Calculated properties

When AgInAsO$_5$ (C2/m, No. 12) is calculated with r²SCAN+rVV10, the density is 5.57 g/cm³, the energy above competing phases is 129 meV/atom and the cohesive energy is 4.06 eV/atom.
When MgZn2Ga2P4 (Cm) (no spin) is calculated with r²SCAN+rVV10, the density is 3.93 g/cm³ and the cohesive energy is 3.27 eV/atom.
We ran r2SCAN on BaY2SnSe6 (C2/m) and found that its density is 5.62 g/cm³, its energy above competing phases is 35 meV/atom and its cohesive energy is 4.58 eV/atom.
When BiCd$_3$Br$_3$ (Pm, No. 6) is calculated with r²SCAN+rVV10, the density is 5.53 g/cm³, the energy above competing phases is 102 meV/atom and the cohesive energy is 2.14 eV/atom.
We ran r2SCAN on Ca$_5$VP$_4$ (P2$_1$/m, No. 11) and found that its density is 2.69 g/cm³, its energy above competing phases is 110 meV/atom and its cohesive energy is 4.02 eV/atom.
We ran r2SCAN on BaLaSbO5 (P21) and found that its density is 6.51 g/cm³, its energy above competing phases is 18 meV/atom and its cohesive energy is 5.59 eV/atom.
We ran r2SCAN on K4FeTe3 (Pnma) and found that its density is 3.04 g/cm³, its energy above competing phases is 32 meV/atom and its cohesive energy is 2.82 eV/atom.
When Na$_2$Be$_2$Ni$_7$ScAl$_{12}$O$_{36}$ (P1, No. 1) is calculated with r2SCAN, the density is 4.33 g/cm³, the energy above competing phases is 38 meV/atom and the cohesive energy is 5.62 eV/atom.
We ran r²SCAN+rVV10 on Mn$_2$ZnSn (Cmcm, No. 63) and found that its density is 7.47 g/cm³, its energy above competing phases is 54 meV/atom, its cohesive energy is 3.06 eV/atom and its states at Fermi level is 0.51 per eV per atom.
We ran r2SCAN on LaHfNbO$_5$ (P3, No. 143) and found that its density is 7.14 g/cm³, its energy above competing phases is 129 meV/atom and its cohesive energy is 7.22 eV/atom.
We ran r²SCAN+rVV10 on Y$_2$C$_3$Sb (C2/m, No. 12) (non-spin-polarized) and found that its density is 4.85 g/cm³, its cohesive energy is 6.21 eV/atom and its states at Fermi level is 0.21 per eV per atom.
When CdZr2O2 (I4/mmm) is calculated with r2SCAN, the density is 6.77 g/cm³, the energy above competing phases is 150 meV/atom, the cohesive energy is 5.81 eV/atom and the states at Fermi level is 0.25 per eV per atom.